ε-Ag3Sn [Pmmn], (100) surface, 7.1 Å film by PBE+D3 => workfunction 4.43 eV
ThCr2Si2-type BaRh2As2 [I4/mmm], (101) surface, 3.8 Å film by r2SCAN+rVV10 => workfunction 4.37 eV